First-principles data

Within HSE06, the C_N defect in beta-trisilicon tetranitride (charge 0, spin 1/2, on the N site with 3 Si at a mean 1.73 Å, about C3h symmetry, nucleus: N with 3 Si at 1.74 Å, 2.84 Å from the atom with the most spin, mean of 2 alike) is found to have a ¹⁴N principal hyperfine coupling constant (smallest in magnitude) of 3.77 MHz, a ¹⁴N principal hyperfine coupling constant (middle by magnitude) of 3.77 MHz, a largest-magnitude principal component of the nitrogen-14 hyperfine interaction of 14.3 MHz and a core spin-polarisation contribution to the ¹⁴N Fermi contact term of -3.31 MHz.